crystal & symmetry & functional & remark & highest zone-center phonon [cm-1] \\
\hline
tetragonal Y$_2$PtN$_2$ & I4/mmm & r2SCAN & without LO-TO splitting & 640 \\
trigonal SrZr(AsO$_4$)$_2$ & P$\bar{3}$m1 & r2SCAN & has imaginary modes; without LO-TO splitting & 994 \\
tetragonal RbCaSb & P4/nmm & r2SCAN+rVV10 & without LO-TO splitting & 204 \\
tetragonal Fe$_4$CoB$_2$P & I4/mcm & r2SCAN & has imaginary modes; without LO-TO splitting & 629 \\
tetragonal Mg$_2$CdZnSe$_4$ & I$\bar{4}$2m & r2SCAN+rVV10 & without LO-TO splitting & 296 \\
monoclinic RbAu(SeO$_4$)$_2$ & C2/m & r2SCAN & without LO-TO splitting & 975 \\
monoclinic Pd(SO$_4$)$_2$ & C2/m & r2SCAN+rVV10 & without LO-TO splitting & 1321 \\
wurtzite-derived zinc titanium nitride & - & r2SCAN & without LO-TO splitting & 770 \\
Ag2HgGeSe2S2 & C2 & r2SCAN+rVV10 & without LO-TO splitting & 376 \\
triclinic SrAsO$_3$ & P1 & r2SCAN & without LO-TO splitting & 865 \\
BaZrN2 & P4/nmm & r2SCAN & without LO-TO splitting & 713 \\
hexagonal Y$_2$PtSi$_3$ & P6/mmm & r2SCAN & without LO-TO splitting & 486 \\